[r2SCAN+rVV10 with HSE06 band edges] film of RuSi(100) (P213) on BaSe(100) (Fm-3m): valence band lineup (RuSi measured from BaSe) = 1.11 eV, conduction band lineup (RuSi measured from BaSe) = -0.86 eV
[r2SCAN+rVV10 with HSE06 band edges] film of PbSe(100) (Fm-3m) on BaTiO3(100) (Amm2): valence band lineup (PbSe measured from BaTiO3) = 2.75 eV
[r2SCAN+rVV10 with HSE06 band edges] F-43m TaRuSb(110) on C2221 BaNb2O6(010): valence band lineup (TaRuSb measured from BaNb2O6) = 3.42 eV, conduction band lineup (TaRuSb measured from BaNb2O6) = 0.33 eV
[r2SCAN+rVV10 with HSE06 band edges] film of Cu2CdSnTe4(101) (I-42m) on GdVO4(100) (I41/amd) (remark: 4f levels left out): valence band lineup (Cu2CdSnTe4 measured from GdVO4) = 3.80 eV, conduction band lineup (Cu2CdSnTe4 measured from GdVO4) = -0.15 eV